Compound	Symmetry	Theory	Result
Ba2 Cu3 O6 Tm1	P4/mmm, #123	r²SCAN+U	⟨q_Bader⟩(Ba) 1.53 e; ⟨q_Bader⟩(Tm) 2.22 e; ⟨q_Bader⟩(Cu) 0.86 e; ⟨q_Bader⟩(O) -1.31 e
CH3NH3InI3	Pm, #6	r²SCAN+rVV10	⟨q_Bader⟩(N) -1.11 e; ⟨q_Bader⟩(H) 0.27 e; ⟨q_Bader⟩(In) 0.91 e; ⟨q_Bader⟩(C) 0.24 e; ⟨q_Bader⟩(I) -0.56 e